Simulation summary

PBE run on Li2PtOsO6 (R-3), Nb substituting for Os, 1 in 4 (remark: doubtful) finished: energy of substitution = -5.60 eV
r2SCAN+rVV10 run on MgSn4GeO6 (Pmm2), F substituting for O (next to 2 Mg), 1 in 12 finished: energy of substitution = -0.58 eV